Computed values

Task: estimate the r2SCAN result for ordered Cu-for-Mo substitution (1 per 16 Mo sites) in Mo (Im-3m, #229) (Mo15Cu (Pm-3m), neutral cell) (remark: good to about 1 Å³).
Answer: (V_alloy − V_host) per Cu atom -2.8 Å^3